First-principles data

| Compound | Case | Method | Remark | Oxygen-17 quadrupolar coupling C_Q [MHz] |
|---|---|---|---|---|
| a-InGaZnO₄ | O atom (bonded to 3 In and 1 Zn; 3.31 Å from the defect) at an O vacancy holding one H (charge +1; as H on metal; the missing O was bonded to 1 In and 2 Ga; nearest metals Ga at 1.9 Å, Ga at 2.1 Å, In at 2.3 Å, Zn at 2.8 Å and Zn at 3.1 Å) | LAK on r²SCAN geometries | such values missed their lab check; a learned potential made the glass; includes a lasting rearrangement of the glass | -2.29 |